Within r2SCAN+rVV10, the reaction WCl4* → WCl3* + Cl* (further dissociation; following WCl5 → WCl4* + Cl*; the grafted W is bonded to four W of the surface) on clean (110) surface of W (surface cell area 1.13 nm²) is found to have a W-Cl distance at the transition state (a bond that the reaction breaks) of 2.79 Å and a lower bound on the transition state's imaginary frequency of 56 cm-1.

The reaction WCl5 → WCl4* + Cl* on Co(0001) (clean surface) (0.84 nm² surface unit cell) was studied in r2SCAN+rVV10, where its W-Cl distance at the transition state (a bond that the reaction breaks) equals 2.85 Å, its lower bound on the transition state's imaginary frequency equals 77 cm-1 and its zero-point correction to the transition-state energy (relative to the separated reactants) equals 0.00 eV.